Simulation summary

Na3NbSe2Te2 (Fmm2); PET-OMat-S (machine-learned potential); shear modulus (Hill average): 6.29 GPa; Young's modulus (Hill average): 16.76 GPa; Poisson's ratio (Hill average): 0.331; longitudinal speed of sound in a polycrystal: 2.504 km/s; transverse speed of sound in a polycrystal: 1.258 km/s; elastic Debye temperature: 135.2 K
Sr2AsBr (R-3m); HSE; mean electron effective mass: 0.26 electron masses
Au7Al (Fm-3m); GGA-PBEsol; lowest optical phonon at the zone centre (negative if imaginary): 14.35 cm⁻¹
Ga5BP4Sb2 (P3m1); PET-OMAD-S (machine-learned potential); shear modulus (Hill average): 32.73 GPa; Young's modulus (Hill average): 85.09 GPa; elastic constant C11: 104.5 GPa; elastic constant C12: 54.96 GPa; elastic constant C13: 40.09 GPa; elastic constant C33: 165.1 GPa